Simulation summary

According to HSE06 ΔSCF on r2SCAN+rVV10 geometries, a surface Ga atom (bonded to 5 O; 4.4 Å below the adsorbate-free surface's top heavy atom) beside reacted H2S (split into SH (on Zn) and H (on O)) on non-crystalline InGaZnO₄ carrying 6.9 OH per nm² of surface (coverage 0.86 per nm²) (remark: its lab check passed, but had no case like this; one small patch, and a learned potential made the glass; the surface is metastable, as it has a lower form; other products may be lower) has a Ga 2p3/2 binding energy shift relative to the substrate peak of 0.15 eV.